Within r²SCAN, the Ga_Si-C_i associate in silicon-I (spin magnetic moments of 0 and 1 μB in charge states +1 and 0, respectively, metastable in charge state 0) (remark: it has rearranged away from the named sites; from an extrapolated curve; such values missed their lab check) is found to have a ΔE_rel at q = 0, initial geometry q = +1 of 0.39 eV. The H_i-O_i associate in α-quartz silica (spin magnetic moments of 1 and 0 μB in charge states 0 and -1, respectively, metastable in charge state 0) was studied in HISS (remark: such values missed their lab check), where its ΔE_rel at q = 0, initial geometry q = -1 equals 2.26 eV and its ΔE_rel at q = -1, initial geometry q = 0 equals 3.10 eV. Within HSE, As on Si's site in β-Si3N4 (P63/m) (net spin 0 μB at charge -1 and 1 μB at charge -2) (remark: it has rearranged away from the named sites; one charge is never the lowest (negative U); such values missed their lab check) is found to have a ΔE_rel at q = -1, initial geometry q = -2 of 1.75 eV, a dimensionless Huang–Rhys coupling constant S for the defect relaxing in charge state -1 from its charge -2 geometry of 34, an effective phonon frequency ħΩ for charge state -1 in the -1/-2 configuration coordinate diagram of 48 meV, a ΔE_rel at q = -2, initial geometry q = -1 of 1.38 eV, a dimensionless Huang–Rhys coupling constant S for the defect relaxing in charge state -2 from its charge -1 geometry of 42 and an effective phonon frequency ħΩ for charge state -2 in the -1/-2 configuration coordinate diagram of 29 meV. Al_Hf in monoclinic hafnium oxide (spin-polarized, total moment 1 μB at charge state 0 and 0 μB at charge state -1) was studied in DD-r²SCAN (remark: the same atoms are lower as another defect; from an extrapolated curve; such values missed their lab check), where its ΔE_rel at q = 0, initial geometry q = -1 equals 1.35 eV and its dimensionless Huang–Rhys coupling constant S for the defect relaxing in charge state 0 from its charge -1 geometry equals 41. Within HSE, the v_O-H_i associate in IGZO (P2/m, No. 10) (with an ordered cation distribution, O site with local environment 3 In + 1 Zn, mean neighbour distance 2.12 Å, net spin moment 1 μB when the charge is +2 and 0 μB when it is +1, in a metastable geometry when it is +1) (remark: one charge is never the lowest (negative U); the pair isn't bound at some charges; such values missed their lab check) is found to have a ΔE_rel at q = +2, initial geometry q = +1 of 1.28 eV and a ΔE_rel at q = +1, initial geometry q = +2 of 0.89 eV. Ti_i in wurtzite gallium nitride (spin-polarized, total moment 0 μB at charge state +4 and 1 μB at charge state +3) was studied in HSE (remark: an unsure charge correction; such values missed their lab check), where its ΔE_rel at q = +4, initial geometry q = +3 equals 0.67 eV, its dimensionless Huang–Rhys coupling constant S for the defect relaxing in charge state +4 from its charge +3 geometry equals 16, its effective phonon frequency ħΩ for charge state +4 in the +4/+3 configuration coordinate diagram equals 37 meV, its ΔE_rel at q = +3, initial geometry q = +4 equals 0.76 eV, its dimensionless Huang–Rhys coupling constant S for the defect relaxing in charge state +3 from its charge +4 geometry equals 18 and its effective phonon frequency ħΩ for charge state +3 in the +4/+3 configuration coordinate diagram equals 37 meV. V_Al in α-alumina (R-3c, No. 167) (spin magnetic moments of 2 and 3 μB in charge states +1 and 0, respectively, metastable in charge state 0) was studied in r²SCAN (remark: the spin is unsure; a lower electronic state was found; one charge would lose its carrier to a band; such values missed their lab check), where its ΔE_rel at q = 0, initial geometry q = +1 equals 4.31 eV. Within HISS, Ag_i in 4H-silicon carbide (spin magnetic moments of 1 and 0 μB in charge states 0 and -1, respectively, metastable in charge state 0) (remark: one charge is never the lowest (negative U); such values missed their lab check) is found to have a ΔE_rel at q = 0, initial geometry q = -1 of 0.49 eV, a dimensionless Huang–Rhys coupling constant S for the defect relaxing in charge state 0 from its charge -1 geometry of 7.7, an effective phonon frequency ħΩ for charge state 0 in the 0/-1 configuration coordinate diagram of 57 meV, a ΔE_rel at q = -1, initial geometry q = 0 of 0.46 eV, a dimensionless Huang–Rhys coupling constant S for the defect relaxing in charge state -1 from its charge 0 geometry of 7.0 and an effective phonon frequency ħΩ for charge state -1 in the 0/-1 configuration coordinate diagram of 59 meV. Within HISS, Mn on Ge's site in diamond-cubic Ge (Fd-3m) (net spin 4 μB at charge -1 and 5 μB at charge -2) (remark: such values missed their lab check) is found to have a ΔE_rel at q = -1, initial geometry q = -2 of 0.07 eV, a dimensionless Huang–Rhys coupling constant S for the defect relaxing in charge state -1 from its charge -2 geometry of 5.2, an effective phonon frequency ħΩ for charge state -1 in the -1/-2 configuration coordinate diagram of 13 meV, a ΔE_rel at q = -2, initial geometry q = -1 of 0.09 eV, a dimensionless Huang–Rhys coupling constant S for the defect relaxing in charge state -2 from its charge -1 geometry of 6.1 and an effective phonon frequency ħΩ for charge state -2 in the -1/-2 configuration coordinate diagram of 14 meV.